Simulation summary

CuAlW2O8 (space group C2/c, #15), no spin
functional: r2SCAN meta-GGA
calculated band gap: 1.0 eV